hcp magnesium in P63/mmc, #194, at 6 GPa / GGA-PBEsol / resistivity–mean free path product in the basal plane 9.839 10⁻¹⁶ Ω m² / bulk resistivity × MFP, c direction 9.049 10⁻¹⁶ Ω m²